Computed values

Within LAK with a full core hole on r2SCAN geometries, an O atom (of a hydroxyl; neighbours In at 2.18 Å (which has 6 O), In at 2.20 Å (5 O), In at 2.33 Å (6 O); H at 0.971 Å; 0.97 Å from the defect) at interstitial H (charge +1; as a hydroxyl; nearest metals In at 2.7 Å, In at 2.7 Å, In at 2.8 Å, Ga at 3.1 Å and In at 3.5 Å) in amorphous InGaO_x (In/Ga = 3/1) (remark: such values missed their lab check; a learned potential made the glass) is found to have an O K-edge NEXAFS onset shift referenced to the same atom without the defect of 2.45 eV and an O K-edge NEXAFS centroid shift referenced to the same atom without the defect of 0.83 eV.

Within PBEsol on rescaled r2SCAN geometries, the pair of substitutional Mn on the Al site and off-centre substitutional O on the Ni site in cubic NiAl (nickel monoaluminide) in Pm-3m (structure type: CsCl, supercell: 108 sites, pair distance: 2.11 Å, site-to-site distance: 2.48 Å, shared host neighbors: 3, O coordination: 3 Al + 1 Ni) (remark: not checked against measurements; may include binding to the vacancy beside O) is found to have an Eb (positive if bound) of 0.085 eV.